NiSi (space group Pnma, #62), unsupported nanowire of diameter 0.43 nm with its axis along [010], made, 4 atoms/cell, cell formula Ni<sub>2</sub>Si<sub>2</sub> | DFT-r2SCAN | N(E<sub>F</sub>) (with broadening, E<sub>F</sub> within the gap) 0.0024 states/(eV atom)
TiSi<sub>2</sub> (space group Cmcm, #63), suspended (010)-oriented film, 0.9 nm in thickness,, 6 atomic layers thick, Si surface and Ti subsurface layers on each side, 1.99 Å apart before relaxation | RPBE on rescaled r2SCAN geometries | Fermi-level DOS per atom 0.706 states/(eV atom)
MoP (space group P-6m2), free-standing 3.02 nm thick (0001) film, 19 atomic layers, both faces Mo-terminated | DFT-r2SCAN | Fermi-level DOS per atom 0.498 states/(eV atom)
HfSi<sub>2</sub> (space group Cmcm, #63), randomly located hafnium vacancy defects (V_Hf), 5.9 defects per 100 lattice sites, i.e. 18% of the Hf sublattice | DFT-PBEsol | Fermi-level DOS per atom 0.27 states/(eV atom)
TiSi (space group Pnma, #62), suspended (010)-oriented film, 0.54 nm in thickness,, 3-atomic-layer-thick film | PBEsol on rescaled r2SCAN geometries | Fermi-level DOS per atom 0.389 states/(eV atom)
TaN (space group P-6m2, #187), suspended (0001)-oriented film, 2.16 nm in thickness,, 15 atomic planes thick, tantalum outermost on each side | PBEsol on rescaled r2SCAN geometries (remark: functionals differ widely on its moments) | Fermi-level DOS per atom 0.208 states/(eV atom)
Pd2Si (space group P-62m), free-standing 0.58 nm diameter [2-1-10] nanowire, 12 atoms per repeat, as Pd8Si4 | PBEsol + non-self-consistent spin-orbit coupling on rescaled r2SCAN geometries (remark: partly reconstructed from the ideal cut) | Fermi-level DOS per atom 0.659 states/(eV atom)
Rh (space group Fm-3m, #225), boron atoms inserted at random interstitial positions, N<sub>defects</sub>/N<sub>sites</sub> = 5.8/100 | r2SCAN on PBEsol geometries | Fermi-level DOS per atom 1.2 states/(eV atom)
CoSi<sub>2</sub> (space group Fm-3m, #225), suspended (111)-oriented film, 1.23 nm in thickness,, 12 atomic layers thick, terminated on each side by Si 0.77 Å above the next Co plane before relaxation, ordered top-side F adsorption at 8.2×10¹⁴ atoms/cm² | PBEsol on rescaled r2SCAN geometries | N(E<sub>F</sub>) per atom of the conductor 0.393 states/(eV atom)
TaSi<sub>2</sub> (space group P6<sub>2</sub>22, #180), suspended (0001)-oriented film, 0.44 nm in thickness,, 2-atomic-layer-thick film | RPBE on rescaled r2SCAN geometries | Fermi-level DOS per atom 0.589 states/(eV atom)
NiSi<sub>2</sub> (space group Fm-3m, #225), randomly located silicon vacancy defects (V_Si), 12.1 defects per 100 lattice sites, i.e. 18% of the Si sublattice | LDA on PBEsol geometries (remark: not fully relaxed) | Fermi-level DOS per atom 0.31 states/(eV atom)
Al3Ta (space group I4/mmm), randomly placed Al vacancies, D022 structure, 6.2 per 100 lattice sites, or 8% of the Al sites | DFT-PBEsol | Fermi-level DOS per atom 0.43 states/(eV atom)
Cu (space group Fm-3m), free-standing 0.61 nm diameter [100] nanowire, 9 atoms per repeat | DFT-r2SCAN | Fermi-level DOS per atom 0.586 states/(eV atom)
Pt (space group Fm-3m, #225), suspended (100)-oriented film, 1.76 nm in thickness,, 9-atomic-layer-thick film | r2SCAN on rescaled PBEsol geometries | Fermi-level DOS per atom 2.07 states/(eV atom)
IrAl (space group Pm-3m, #221), suspended (111)-oriented film, 1.82 nm in thickness,, 21 atomic planes thick, aluminum outermost on each side | RPBE on rescaled r2SCAN geometries | Fermi-level DOS per atom 0.226 states/(eV atom)
Al (space group Fm-3m, #225), suspended (110)-oriented film, 0.71 nm in thickness,, 5-atomic-layer-thick film | RPBE on rescaled r2SCAN geometries | Fermi-level DOS per atom 0.325 states/(eV atom)
Ru (space group P6<sub>3</sub>/mmc, #194), suspended (0001)-oriented film, 1.49 nm in thickness,, 7-atomic-layer-thick film | DFT-r2SCAN | Fermi-level DOS per atom 0.990 states/(eV atom)
Al<sub>3</sub>Ti (space group I4/mmm, #139), randomly located aluminum vacancy defects (V_Al), D0₂₂ structure, 3.1 defects per 100 lattice sites, i.e. 4% of the Al sublattice | DFT-PBEsol | Fermi-level DOS per atom 0.54 states/(eV atom)
Os (space group P63/mmc), free-standing 0.65 nm thick (0001) film, 3 atomic layers | RPBE on rescaled r2SCAN geometries | Fermi-level DOS per atom 0.847 states/(eV atom)
Mo<sub>2</sub>N (space group I4<sub>1</sub>/amd, #141), Si randomly substituted for Mo, 3.1 defects per 100 lattice sites, i.e. 5% of the Mo sublattice | DFT-PBEsol (remark: the perfect host distorts too; even the perfect host changes shape in PBEsol, so it may not keep this structure) | Fermi-level DOS per atom 0.57 states/(eV atom)
CoAl (space group Pm-3m, #221), suspended (110)-oriented film, 0.2 nm in thickness,, number of atomic layers N = 1 | RPBE on rescaled PBEsol geometries | Fermi-level DOS per atom 0.600 states/(eV atom)
TaC (space group Fm-3m, #225), O randomly substituted for C, 2.9 defects per 100 lattice sites, i.e. 6% of the C sublattice | LDA on PBEsol geometries | Fermi-level DOS per atom 0.31 states/(eV atom)
RuAl (space group Pm-3m, #221), unsupported nanowire of diameter 0.57 nm with its axis along [111], made, 10 atoms/cell, cell formula Al<sub>5</sub>Ru<sub>5</sub> | RPBE on rescaled r2SCAN geometries | Fermi-level DOS per atom 0.969 states/(eV atom)
Au (space group Fm-3m, #225), suspended (111)-oriented film, 0.24 nm in thickness,, number of atomic layers N = 1 | RPBE on rescaled r2SCAN geometries | Fermi-level DOS per atom 0.260 states/(eV atom)